Calculated properties

Compound & Space group & System & Functional & Cell volume per atom [A^3/atom] \\
\hline
Al₂AsIn₂P₃ & R3m & uniaxial strain ε = +2% along [0001] & r²SCAN & 23.9 \\
MoTe₄W & P6̄m2 & SL with (m, n) = (1, 1) & rVV10 & 26.6 \\
Mo₂Nb₅V & C2 & uniaxial strain ε = -4.5% along [100] & r2SCAN+rVV10 & 16.5 \\
Ag₃Cu₂ & C2/m & - & EAM (force field) & 15.4 \\